Compound  Functional  Remark  Length of the breaking Ni-Cl bond in the transition state [Å]  net QTAIM charge on the adsorbate in the transition state [e]  ZPVE correction to the forward barrier height [eV]
bond scission in adsorbed NiCl2 yielding NiCl* + Cl* on the Ni/Si termination of NiSi(010) (Miller indices for b < a < c)  rev-vdW-DF2  the saddle has no imaginary mode on a rigid slab; it probably has a faster way to split  2.88  -1.29  0.00